Calculated properties

* InGaAs2 (Aem2), -1.5% uniaxial strain along [001], other dimensions held: PBE0 calculated band gap Eg 1.53 eV [measured: unstrained Ga0.5In0.5As (alloy, F-43m): band gap 0.81 eV]